Simulation summary

crystal	system	method	remark	core-level Rh 3d5/2 binding energy (from the Fermi level, calibrated to one measured line) [eV]	core-level Rh 3d5/2 binding-energy shift (relative to the substrate's own line) [eV]
bare Rh(111)	surface Rh atom (bonded to 9 Rh, and to Sn of the adsorbate; level with the adsorbate-free surface's top heavy atom) beside reacted Sn(NMe2)4 (split into C6H18N3Sn (on Rh) and C2H6N (on Rh)), coverage 1.01 per nm²	PBEsol ΔSCF on r2SCAN+rVV10 geometries	its lab check passed, but had no case like this; other products may be lower	306.98	-0.24